Calculated properties

crystal & symmetry & case & method & remark & result \\
\hline
monoclinic Ag$_2$CO$_3$ & - & - & GGA-PBEsol & doubtful & hole eff. mass (directional harmonic avg.) 1.064 m_0 \\
Hg$_6$TeS$_3$Se$_2$ & - & isolated sheet, +1.6% in-plane biaxial strain & LDA & - & hole eff. mass (directional harmonic avg.) 0.252 m_0 \\
C$_{20}$H$_{12}$Cl$_2$N$_4$O$_4$ & Cc & - & r²SCAN+D3(BJ) & - & hole eff. mass (directional harmonic avg.) 5.655 m_0 \\
3R delafossite YCuO$_2$ & - & - & GGA-PBEsol & doubtful & hole eff. mass (directional harmonic avg.) 1.606 m_0 \\
Ga$_5$NPAs$_3$ & Imm2 & - & mBJ & - & hole eff. mass (directional harmonic avg.) 0.224 m_0 \\
Cd$_2$TaN$_3$ & C2/m & under uniaxial strain of +2.4% in the [100] direction & r²SCAN & doubtful & hole eff. mass (directional harmonic avg.) 0.694 m_0 \\
LiNaTa$_2$S$_6$ & Amm2 & - & r²SCAN & - & hole eff. mass (directional harmonic avg.) 1.138 m_0 \\
PbHfSiO$_5$ & C2/c & - & MS2 & - & hole eff. mass (directional harmonic avg.) 1.186 m_0 \\
SiO$_2$ & P6$_3$22 & under uniaxial strain of -0.8% in the [0001] direction & r²SCAN+D4 & - & hole eff. mass (directional harmonic avg.) 1.665 m_0; strain energy per atom 0.802 meV/atom; uniaxial stress (+ tensile, − compressive) -1.866 GPa \\
BaSiP$_2$O$_8$ & C2/m & - & mTASK & doubtful & hole eff. mass (directional harmonic avg.) 1.997 m_0 \\
Cu$_2$ZnCl$_4$ & I$\bar{4}$2m & - & GGA-PBEsol & - & hole eff. mass (directional harmonic avg.) 1.513 m_0 \\
Na$_2$InBiCl$_6$ & R3 & same cell size and shape as Na$_2$InBiBr$_6$ & MGGAC & - & hole eff. mass (directional harmonic avg.) 1.149 m_0 \\
K$_2$CdSnI$_6$ & R3 & (0001) plane strained biaxially by -1% & MGGAC & - & hole eff. mass (directional harmonic avg.) 0.809 m_0 \\
Hg2Zn4S3Se3 & P3m1 & - & TASK & - & hole eff. mass (directional harmonic avg.) 0.411 m_0 \\
Ca$_6$SO$_2$I$_6$ & P$\bar{3}$1m & - & rVV10 & - & hole eff. mass (directional harmonic avg.) 0.563 m_0; Voigt–Reuss–Hill shear modulus 10.14 GPa; VRH Young's modulus 27.15 GPa; elastic stiffness constant C$_{11}$ 54.51 GPa; elastic stiffness constant C$_{12}$ 32.78 GPa \\
Na2ScBiSe2S2 & P2/m & +1.5% biaxial strain in the (001) plane & vdW-DF-cx & - & hole eff. mass (directional harmonic avg.) 0.414 m_0; strain energy per atom 3.092 meV/atom; average in-plane stress (tensile positive) 1.489 GPa \\
Cs$_4$Ag$_2$PAs & Amm2 & (100) plane strained biaxially by -0.8% & GGA-PBEsol & - & hole eff. mass (directional harmonic avg.) 0.880 m_0; strain energy per atom 0.564 meV/atom; average in-plane stress (tensile positive) -0.301 GPa \\
Rb$_2$SnCl$_6$ & Fm$\bar{3}$m & same cell size and shape as K$_2$SnCl$_6$ & r²SCAN & doubtful & hole eff. mass (directional harmonic avg.) 1.457 m_0 \\
Ba$_3$As$_2$S$_8$ & P$\bar{3}$m1 & under biaxial strain of +1.5% in the (0001) plane, other dimensions fixed & BLYP & - & hole eff. mass (directional harmonic avg.) 0.872 m_0 \\
C$_6$H$_6$INO & P2$_1$ & at a pressure of 0.5 GPa & rVV10 & - & hole eff. mass (directional harmonic avg.) 1.445 m_0 \\
La$_2$Se$_2$HF & P$\bar{6}$m2 & - & TASK & - & hole eff. mass (directional harmonic avg.) 1.064 m_0 \\
C$_2$H$_{10}$BN & P2$_1$/c & at a pressure of 1.5 GPa & rVV10 & doubtful & hole eff. mass (directional harmonic avg.) 2.442 m_0 \\
Rb$_2$MnBr$_4$ & Fmmm & under uniaxial strain of +1% in the [001] direction & r²SCAN & - & hole eff. mass (directional harmonic avg.) 1.746 m_0; maximum atom-resolved spin moment 4.467 μB; strain energy per atom 0.390 meV/atom; uniaxial stress (+ tensile, − compressive) 0.302 GPa \\
Cs$_2$CdPH & P2$_1$/m & - & r²SCAN & - & hole eff. mass (directional harmonic avg.) 2.651 m_0; median ħω of optical transitions 4.142 eV \\
Cs$_4$CdZnGe$_2$ & C2/m & (001) plane strained biaxially by -3% & GGA-PBEsol & - & hole eff. mass (directional harmonic avg.) 0.364 m_0; strain energy per atom 6.119 meV/atom; average in-plane stress (tensile positive) -0.883 GPa \\
C2H6Hg2O6S2 & C2/c & at 6 GPa & r²SCAN+D4 & - & hole eff. mass (directional harmonic avg.) 1.749 m_0 \\
In$_4$Ga$_2$Te$_3$Se$_3$ & P3m1 & at a pressure of 4 GPa & rev-vdW-DF2 & doubtful: the gap is so narrow that the bands may be inverted & hole eff. mass (directional harmonic avg.) 0.181 m_0 \\
AuRhGeS$_4$ & Imma & - & r²SCAN & - & hole eff. mass (directional harmonic avg.) 0.594 m_0; median ħω of optical transitions 3.254 eV \\
Li$_2$GeBr$_4$ & I4/mmm & - & r²SCAN & - & hole eff. mass (directional harmonic avg.) 0.163 m_0 \\
C$_{12}$H$_{32}$N$_2$O$_9$ & C2 & - & rVV10 & doubtful & hole eff. mass (directional harmonic avg.) 8.028 m_0 \\
kyanite (Al$_2$SiO$_5$) & - & (001) plane strained biaxially by +1% & GGA-PBEsol & doubtful: a label or description may not fit the structure that was computed & hole eff. mass (directional harmonic avg.) 2.535 m_0; strain energy per atom 1.851 meV/atom; average in-plane stress (tensile positive) 3.524 GPa \\
C$_4$H$_3$RuO$_4$P & Cc & - & GGA-PBEsol & doubtful & hole eff. mass (directional harmonic avg.) 9.088 m_0 \\